tetragonal (P42/nmc) ZrO2 with Er on 6.25% of the cation sites and compensating vacancies on 1.56% of the O sites, clamped to the polar phase's (111) plane at +2% biaxial strain, in its own lowest orientation, one quasi-random Zr30Er2O63 cell | r2SCAN+rVV10 (remark: the tetragonal cell is distorted, and is tetragonal only on average) | mean qB(Er): 2.23 e | mean qB(Zr): 2.69 e | mean qB(O): -1.35 e